Calculated properties

* the reaction CH3NC(CH3)NCH* → CH3NC(CH3)NC* + H* on Al/Ni-terminated NiAl(110): rev-vdW-DF2 (remark: this method missed its lab check) Ea from the adsorbed reactant 0.91 eV